MoAlO4 (space group Cmmm, No. 65) by HSE (remark: without LO-TO splitting) → highest-frequency Γ mode without LO–TO splitting 886 cm-1
AgTlSe2 (space group R-3m) by LDA → density of electronic states g(E) within roughly 0.2 eV on either side of the Fermi level 0.660 states/eV per atom, mean Fermi velocity ⟨vF⟩ 5.385 10⁵ m/s
TiWRu2 (space group Cmcm) by GGA-PBEsol → density of electronic states g(E) within roughly 0.2 eV on either side of the Fermi level 0.942 states/eV per atom, polycrystalline shear modulus in the Voigt-Reuss-Hill approximation 91.52 GPa, E_VRH 247.1 GPa, VRH Poisson's ratio 0.350, aggregate compressional wave velocity VP 5.625 km s⁻¹, polycrystalline transverse sound velocity 2.703 km s⁻¹
delta′-NbN, -0.5% (11-20) biaxial strain by GGA-PBEsol → lowest optical phonon frequency at Γ (imaginary shown as negative) 177.8 cm-1
PbSn4S5 (space group R-3m, No. 166) by r²SCAN (remark: without LO-TO splitting) → highest-frequency Γ mode without LO–TO splitting 232 cm-1
stannite-type CuMn2InSe4 (space group I-42m, No. 121), -2.25% (001) biaxial strain by r²SCAN → largest atomic spin magnetic moment 4.335 μB, strain-induced change in total energy 4.334 meV atom⁻¹, mean in-plane stress σ∥ (positive = tensile) -1.268 GPa
InGa2Al3Sb6 (space group P3m1, No. 156) by r2SCAN50 → theoretical Eg 2.83 eV
CdV2O6 (space group Amm2) by r²SCAN (remark: without LO-TO splitting) → highest-frequency Γ mode without LO–TO splitting 1068 cm-1
rutile SnO2 (space group P4_2/mnm, No. 136), +1.6% axial strain in the [110] direction by GGA-PBEsol → lowest optical phonon frequency at Γ (imaginary shown as negative) 111.1 cm-1
LiZrPtGa (space group F-43m, No. 216) by r2SCAN+D3(BJ)-ATM → εs 23.7
InGaAl2N4 (space group R-3m, No. 166), -1% axial strain in the [0001] direction by r²SCAN → average volume per atom 9.6 Å^3/atom
zinc-blende AlAs (space group F-43m), -3% uniaxial strain along [110] by r²SCAN → lowest optical phonon frequency at Γ (imaginary shown as negative) 359.3 cm-1, average high-frequency dielectric constant 8.183, mean long-wavelength refractive index 2.861; vs measured: unstrained AlAs (F-43m): refractive index = 3.2 (300 K); unstrained AlAs (sphalerite, F-43m): electronic permittivity = 8.16 (extrapolated to high frequency)